HfTiBN (space group R3m), Na_Hf, 1 in 7 by GGA-PBE -> lattice parameter a 3.162 Å, lattice parameter c 16.26 Å, mean dopant-site bond length (CN = 6) 2.374 Å, relative change in mean atomic volume 0.347 %
Ba₆N₂BiSb (space group P6̄m2) by PET-OMAD-S (machine-learned potential) -> E_form -0.86 eV atom⁻¹
NaLiCl₂ (space group P4/mmm) by PET-OMAD-S+D3(BJ) (machine-learned potential) -> isotropic shear modulus μ (Hill approximation) 21.19 GPa, Hill-averaged Young's modulus 52.36 GPa, second-order elastic constant C11 59.61 GPa, second-order elastic constant C12 26.42 GPa, second-order elastic constant C13 12.93 GPa, second-order elastic constant C33 73.48 GPa
AuInSn(0001) surface (space group R3̄m), 7.6 Å film by GGA-PBEsol -> density of electronic states g(E) within roughly 0.2 eV on either side of the Fermi level 0.553 states/eV per atom
Y₂Ti₂GeSi (space group P4mm), Ti_Y⁰ (next to 1 Ge, 4 Si and 4 Ti), 24-atom cell, from the pure elements by rev-vdW-DF2 (remark: doubtful: it includes the strain energy of another functional's geometry) -> defect formation enthalpy ΔH_f 0.42 eV
β-Ge₃N₄ (space group P6₃/m), Al_Ge, 8.33% Al by GGA-PBEsol -> lattice parameter a 8.073 Å, lattice parameter c 3.076 Å, mean dopant-site bond length (CN = 4) 1.851 Å, relative change in mean atomic volume 0.352 %
Li₅TlIn (space group R3m), Sn_Tl, 1 in 4 by GGA-PBE -> energy of substitution -0.64 eV
MnFeCo₃Ni₃ (space group P4̄m2) by LDA -> density of electronic states g(E) within roughly 0.4 eV on either side of the Fermi level 1.281 states/eV per atom, spin polarisation in the vicinity of the Fermi level -1.01 %, largest single-site spin moment (m_max) 2.518 μ_B